Within PBEsol on HSE06 geometries, a pair made of a vacant O site and a vacant O site in alpha-quartz GeO2 (charge +1, spin 1/2, about C1 symmetry, nucleus: Ge with 3 O at 1.76 to 1.77 Å and 1 Ge at 2.56 Å, 2.56 Å from the atom with the most spin) (remark: this charge is never the stable one) is found to have a quadrupole coupling eQVzz/h of ⁷³Ge of 20.8 MHz and a net spin on the atom (in its Voronoi cell) of 0.174 electrons.